Compound & Space group & System & Theory & Remark & Result \\
\hline
Au$_2$HgSiSTeSe$_2$ & Cm, monoclinic & - & r2SCAN meta-GGA & doubtful: it relaxed to a cell whose proportions differ from the given one's by over 8% & formation energy per atom -0.19 eV atom⁻¹ \\
Zr$_3$TiSeTe$_7$ & P3m1, trigonal & $\mathrm{I_{Te}}$ (site 6 of 7), substituted fraction x = 1/21 & rVV10 & - & density of electronic states g(E) within roughly 0.4 eV on either side of the Fermi level 0.500 states/eV per atom \\
GaAl$_6$P$_2$As$_5$ & R3m, rhombohedral & - & r2SCAN meta-GGA & - & a 3.973 angstrom; unit-cell edge length c 68.12 angstrom \\
MgCuAs & P3m1, trigonal & (11-20)-oriented surface, 4.1 Å thick film & HSE06 hybrid DFT & - & calculated VBM–CBM gap 1.32 eV \\
CaMgGa$_2$ & Fm-3m, cubic & (110)-oriented surface, 12.2 Å thick film & r2SCAN meta-GGA & - & vacuum work function 3.56 eV \\
Ag$_4$Bi$_3$SbO$_4$S$_4$ & I4mm, tetragonal & - & OFR2 & - & average electron effective mass 0.25 mₑ \\
ScSe$_2$ & P-1, triclinic & 2D sheet, 1L & SCAN+rVV10 & - & calculated lowest direct band-gap energy E$_{dir}$ 2.287 eV \\
Ti$_5$Se$_8$ & C2/m, monoclinic & $\mathrm{B_{i}}^{×}$, Se-rich environment, 26 atoms per supercell & MACE-MPA-0 (machine-learned potential) & - & energy of formation 2.18 eV \\
LuAgTe$_2$ & P-3m1, trigonal & (10-10)-oriented surface, 11.1 Å thick film & DFT (PBEsol) & - & ionization potential (IP) 4.90 eV \\
Ni5InP & P4/mmm & As substituting for P, 1 in 4 & r2SCAN meta-GGA & - & a 3.672 angstrom; unit-cell edge length c 6.386 angstrom; average distance from the dopant site to its 8 nearest neighbors 2.301 angstrom; lattice volume change on a per-atom basis 1.386 % \\
CoVO4 & C2/m & Hf substituting for V, 1 in 6 & DD-r2SCANH & - & calculated maximum gap around the Fermi energy 1.900 eV; calculated HOMO-LUMO energy gap ΔE$_{HL}$ 1.900 eV; net spin magnetic moment per cell 1 μB; maximum spin magnetic moment on a single atom 0.854 μB \\
HfTaSe$_2$Te$_2$ & P2/m, monoclinic & - & rVV10 & - & density of electronic states g(E) within roughly 0.2 eV on either side of the Fermi level 0.471 states/eV per atom; G$_H$ 22.01 GPa; Young's modulus E in the Hill approximation 54.47 GPa; ν (Hill average) 0.237 \\